DFT results

formula  system  functional  remark  result
additional copper atom in the amorphous Si$_2$N$_2$O matrix  charge q = +1, E$_F$ − E$_{VBM}$ = E$_g$/2, mean of the per-cell minimum-energy sites  HSE06 on r2SCAN geometries  not checked against measurements; a learned potential made the glass; the guest binds to a flaw of the glass in some cells  solution energy referenced to the isolated Cu atom -1.85 eV
extra K atom in porous organosilicate glass (SiCOH) with two methyl groups to three Si  charge q = +1, E$_F$ − E$_{VBM}$ = E$_g$/2, mean of the per-cell minimum-energy sites  DD-PBE0 on r2SCAN geometries  not checked against measurements; the glass is a bond-switching model  solution energy referenced to the isolated K atom -3.30 eV